Q: What does RPBE give for MgGeN2 (space group P3m1) (+2% biaxial strain in the (0001) plane)?
A: The atomic volume is 13.3 Å^3/atom.